Calculated properties

When monoclinic C9H6FNO2 (P21/c) is calculated with r2SCAN+rVV10 shifted to the HSE06 gap, the onset of direct absorption at 1 per μm is 4.08 eV, the calculated onset above band gap is 0.10 eV, the onset of direct absorption at 10 per μm is 4.29 eV, the direct absorption at 589 nm is 0.00 per μm and the efficiency of an ideal solar cell 0.5 μm thick by direct absorption is 0.0 %. We ran DFT (r2SCAN) on orthorhombic SnPtS (Pca21) and found that its hole mass (along b) is 0.31 m_e, its hole mass (along a) is 0.70 m_e and its hole mass (along c) is 0.76 m_e.